{"formula": "isolated Sb adatom on Cu(100)", "xc": "RPBE", "remark": "the same calculation in r2SCAN+rVV10 missed its lab check on barriers", "adatom migration barrier for hopping in the most favourable direction [eV]": 0.632, "activation barrier for atomic exchange between the adatom and the surface layer [eV]": 0.830}